At the DFT (r2SCAN) level, MoOS3Sr2 (space group P-1) shows a net spin moment of 0.00 Bohr magnetons per atom.